crystal & space group & system & theory & remark & result \\
\hline
gas-phase dissociative electron attachment e⁻ + Sn(iPr)(NMe2)3 → Sn(iPr)(NMe2)2 + NMe2⁻ & - & - & ωB97M-V//ωB97X-D3(BJ) & not checked against measurements & thermodynamic threshold energy at 0 K 2.06 eV \\
WSi2 & I4/mmm & free-standing 1.19 nm thick (101) film, 12 atomic layers, both faces Si-terminated and cut 0.99 Å above the next W layer & RPBE on rescaled r2SCAN geometries & this method missed its lab check on elements' work functions & work function 4.94 eV \\
β-Si$_3$N$_4$(0001) surface terminated with 6.0 OH nm⁻² and 6.0 NH nm⁻² & - & reaction O-H* + Ru(dmpd)2 → O-Ru(dmpd)* + Hdmpd (Ru(dmpd)2 = bis(2,4-dimethylpentadienyl)ruthenium), 1.50 nm² cell & optB88-vdW//r2SCAN+rVV10 & r2SCAN+rVV10 missed its lab check on barriers; a lower path may exist; the saddle may be that of another motion; the slab has a lower form & activation barrier relative to the adsorbed state 0.90 eV; transition-state energy referenced to the reactants at infinite separation -0.13 eV \\
gas-phase ion-pair formation e⁻ + NiMe2 → NiMe⁺ + CH3⁻ + e⁻ & - & - & CCSD(T)//ωB97X-D3(BJ) & not checked against measurements; a ground state's spin is unsure & thermodynamic threshold energy at 0 K 9.87 eV \\
w-Al$_{0.75}$Sc$_{0.25}$N with 4.17% of the anion sites occupied by C and 4.17% by O & - & stress-free, one quasi-random Al36Sc12C2N44O2 cell & r2SCAN+rVV10 & - & volume per cation 22.45 Å^3; lattice constant ratio (c/a) 1.529; mean u parameter 0.3967 \\
otherwise clean GaAs(001)-c(4×4)β & - & reaction C2H5* → C2H5(g) (desorption of a radical) at a surface As atom, a neighbouring As bears nothing, the dimer is the middle one of its block, 1.28 nm² cell & RPBE//r2SCAN+rVV10 & not checked against measurements & calculated desorption energy 0.67 eV \\
initially bare TiN(100), then modified (N replaced by O: 5.6 per nm²) & - & recoil ejection of O from the surface, kick along the outward normal to the O atom, which has 5 O-Ti bonds to the surface and lies 0.16 Å below the highest atom, 0.71 nm² cell at 0 K & r2SCAN molecular dynamics & not checked against measurements & minimum recoil energy for ejection 9.09 eV; threshold recoil energy / frozen-atom removal energy 1.11 \\
aqueous conversion of [Cu(C3H6NO3)(H2O)2] (distorted seesaw, singlet, ligand bound by 1 alcohol OH and 1 amine N, protonated at coordinated alcohol O) to [Cu(C3H6NO3)(H2O)] (T-shaped, singlet, ligand bound by 1 amine N and 1 carboxyl O, protonated at alcohol O) & - & balanced by liquid water; ligand, in any protonation state: L-serinate & r2SCAN-D4/SMD//B3LYP-D4 with no outer waters & not checked against measurements; a structure keeps a stray imaginary mode & standard Gibbs free energy change at 25 °C -5.8 kJ/mol \\
COH adsorbed at the Ni-terminated (100) face of δ-Ni$_2$Si, with axes b < a < c & - & - & rev-vdW-DF2 & this method missed its lab check & formation energy (gas-phase references: CH$_4$, H$_2$O, H$_2$) 2.22 eV \\
zincblende aluminum arsenide & F$\bar{4}$3m & carbon substitutional on aluminum, in the growth that favours it most, with chemical potentials relative to the elements of 0 eV for C and -1.25 eV for Al & r2SCAN with HSE06 band edges & not checked against measurements & E$_f$(q = +1, E$_F$ = E$_{VBM}$) 3.20 eV; E$_f$(q = 0, E$_F$ = E$_{VBM}$) 4.45 eV; E$_f$(q = -1, E$_F$ = E$_{VBM}$) 6.16 eV; E$_f$(q = -2, E$_F$ = E$_{VBM}$) 8.76 eV; defect formation energy at mid-gap 4.25 eV \\
hydroxylated anatase TiO$_2$(001) with 4.7 terminal OH/nm² & - & reaction O-Ti(OiPr)3* + O3 → O-Ti(OiPr)2(OCMe2-OOOH)* (oxidant's insertion; following O-H* + Ti(OiPr)4 → O-Ti(OiPr)3* + iPrOH; the grafted Ti is bonded to one O and one OH of the surface), 1.28 nm² cell & r2SCAN+rVV10 & not checked against measurements; one determinant describes ozone poorly & E$_a$ from the adsorbed state 0.18 eV; apparent barrier referenced to separated reactants -0.27 eV; reverse activation barrier E$_a$(rev) 2.39 eV; E$_a$,overall (largest energy increase from any state to a later one) 0.18 eV \\
gaseous cyclo[CH2CH2CH2CH2CH2CH2] & - & 10 Pa in 100 Pa of N2 & unimolecular rate theory on ωB97M-V//PBE0-D3(BJ) & this method missed its lab check on main-group rates; faster routes may be missing & log₁₀ k$_{uni}$,tot (s⁻¹), upper bound for one-step decomposition at T = 100 °C -39.6; log₁₀ k$_{uni}$,tot (s⁻¹), upper bound for one-step decomposition at T = 200 °C -27.4; log₁₀ k$_{uni}$,tot (s⁻¹), upper bound for one-step decomposition at T = 300 °C -19.5; log₁₀ k$_{uni}$,tot (s⁻¹), upper bound for one-step decomposition at T = 400 °C -13.8; temperature giving an upper bound of 0.01 s⁻¹ on the total first-order rate constant for one-step unimolecular decomposition 790 °C \\
the reaction cyclo[C(CC)CHCHCHCHCH]* + O* → cyclo[C(CC)CCHCHCHCH]* + OH* on Ru(10-15) & - & - & harmonic transition-state theory on optB88-vdW//rev-vdW-DF2 & the same calculation in rev-vdW-DF2 missed its lab check on barriers & log10 of the forward rate coefficient in s⁻¹ per surface site at 200 °C, for unit coverages of the reactants -1.8; log10 of the forward rate coefficient in s⁻¹ per surface site at 300 °C, for unit coverages of the reactants 0.8; log10 of the forward rate coefficient in s⁻¹ per surface site at 400 °C, for unit coverages of the reactants 2.6; lg(k$_{rev}$/s⁻¹) at 300 °C, site-normalised, unit coverages 4.3 \\
two-atom system of uncharged Kr and Hg in free space & - & lowest electronic state found, spin-unrestricted & scalar-relativistic r2SCAN & - & number of unpaired electrons (n$_α$ − n$_β$) at r = 0.35 Å 4; number of unpaired electrons (n$_α$ − n$_β$) at r = 0.4 Å 4; number of unpaired electrons (n$_α$ − n$_β$) at r = 0.5 Å 2; number of unpaired electrons (n$_α$ − n$_β$) at r = 0.6 Å 2; number of unpaired electrons (n$_α$ − n$_β$) at r = 0.7 Å 2; number of unpaired electrons (n$_α$ − n$_β$) at r = 0.8 Å 0.00 \\
O atom loss from gas-phase RuO$_3$F$_2$⁻ to give RuO$_2$F$_2$⁻ & - & - & ωB97M-V//ωB97X-D3(BJ) & not checked against measurements; unsure, as CCSD(T) disagrees; spin-contaminated & dissociation energy (T = 0 K) 2.99 eV \\
one W atom on free-standing monolayer h-BN with a four-atom hole (one N and its three neighbours) & - & where it lands, in a periodic sheet of 68 atoms & r2SCAN+rVV10 & - & highest occupied level relative to vacuum on the atom side -5.76 eV; LUMO energy referenced to vacuum at the atom-bearing face -5.20 eV \\
L12 Al$_3$Sc Σ5 (310)[001] symmetric tilt boundary with Sc replacing Al & - & 1.89 solute atoms per nm² & LAK + Landauer transport & the same calculation in r2SCAN missed its lab check on pure metals' clean boundaries; may not be converged & solute-induced increase in specific grain boundary resistance 0.17 fΩ m²; area-specific resistance 1.98 fΩ m²; 1 − T̄ (T̄ = mean electron transmission probability) 53.3 %; ballistic Landauer conductance per unit area 0.2692 ×10¹⁵ S/m² \\
amorphous InGaZnO4 & - & O atom (bonded to 1 In, 1 Ga and 2 Zn; 2.64 Å from the defect) at an O vacancy holding two H (charge 0; as two H on metals; the missing O was bonded to 1 Ga and 3 Zn; nearest metals Zn at 1.7 Å, Zn at 1.9 Å, Zn at 2.5 Å, Ga at 3.1 Å and In at 3.4 Å) & LAK on r2SCAN geometries & such values missed their lab check; a learned potential made the glass; the sign means little, as η is near 1 & ¹⁷O quadrupolar coupling constant C_Q -1.84 MHz \\
gas-phase dissociation InMe(NiPr2)⁻ → InMe⁻ + NiPr2 & - & - & ωB97M-V//ωB97X-D3(BJ) & not checked against measurements & dissociation energy (T = 0 K) 2.52 eV \\
AlSb (aluminum antimonide) & F$\bar{4}$3m & interstitial magnesium & r2SCAN+rVV10 with HSE06 band edges & a lower state may be missing; a further charge may be stable & maximum stable charge state 2 e \\
hydroxylated α-cristobalite SiO$_2$(101) (single silanols, 4.9 OH/nm²) & - & N atom (in C4H12NOSi; bonded to 2 C and Si; accepting an H bond from O) of the adsorbed product of the step O-SiH2(NEt2)* + N2O → O-SiH(NEt2)(OH)* + N2 (earlier: SiH2(NEt2)2 binds at O-H and loses NEt2 as HNEt2), coverage 0.61 per nm² & r2SCAN+rVV10 & the product may have lower forms & internuclear distance of the nitrogen-carbon bond 1.48 Å; internuclear distance of the nitrogen-silicon bond 1.72 Å; H···A contact length of the accepted hydrogen bond (D = O) 2.11 Å; height along the surface normal, measured from the adsorbate-free slab's topmost heavy atom 1.8 Å \\
Ta$_2$N (ditantalum nitride) & P$\bar{3}$1m & V_Ta–H complex, H next to 3 Ta and 1 N, including the vacancy's formation, H taken from H2 gas, removed Ta referred to the pure element & r2SCAN meta-GGA & not checked against measurements & solution energy without ZPE correction 2.02 eV; zero-point-corrected energy of solution ΔE$_{sol}$ 2.10 eV \\
silicon-I & - & interstitial zirconium, charge +1, spin 3/2, about Td symmetry, nucleus: Zr with 10 Si at 2.52 to 2.81 Å, part of the defect and with the most spin & DD-PBE0 on HSE06 geometries & hardly checked against measurements for such a metal; the orbital term is left out, and may be large; the isotropic part lacks core polarization & Zr-91 spin-dipolar hyperfine constant A$_{dip}$ (A∥ = A$_{iso}$ + 2A_dip) 0.00 MHz \\
clean Cu(111) & - & reaction [C4H10N]* + Hf(NMe2)4 → NMe2* + [C4H10N]Hf(NMe2)3 (Hf(NMe2)4 = tetrakis(dimethylamido)hafnium) at a full inhibitor layer of butylamine (bound by BuNH2 → C4H10N* + ½ H2; 6.1 per nm²), less one molecule per cell,, 1.48 nm² cell, gas at 10 Pa & transition-state theory on rev-vdW-DF2//r2SCAN+rVV10 & not checked against measurements; a higher saddle may lie on the way; an inhibitor lifts off the surface, over an unknown barrier; from a constrained structure, not a true saddle; includes a rearrangement of the surface; the top may be a constrained point on the way into the layer; with estimated vibrations & log10 of the net rate per site in s⁻¹ at 150 °C, ignoring competing reactions -21.6; log10 of the net rate per site in s⁻¹ at 250 °C, ignoring competing reactions -18.5; log10 of the net rate per site in s⁻¹ at 350 °C, ignoring competing reactions -16.4 \\